DFT results

initially bare amorphous InGaZnO4, after replacing 6.0 O per nm² by 2 Cl each (1.16 nm² cell) was studied in r2SCAN+rVV10 (remark: a rebuilt layer, which a real surface needn't reach; one patch of a glass that a learned potential made), where its average Bader atomic charge before the modification, for lifted surface In bonded to 4 of the added Cl equals 1.84 e and its average Bader charge after modification on lifted surface In bonded to 4 added Cl equals 1.67 e.
Within rev-vdW-DF2//r2SCAN+rVV10, the reaction [C4H12NSi]* + Mo(C6H6)2 → [C4H12NSi]Mo(C6H6)* + C6H6 at a full inhibitor layer of bis(dimethylamino)dimethylsilane (bound by SiMe2(NMe2)2 + H* → SiC4H12N* + C2H7N; 2.1 per nm²) on a-SiO2 slab with 4.1 surface OH per nm² (1.45 nm² cell) (remark: not checked against measurements; a structure isn't fully relaxed; from a constrained structure, not a true saddle; one patch of a glass that a learned potential made; the slab has a lower form) is found to have a transition-state energy referenced to the reactants at infinite separation of 1.21 eV.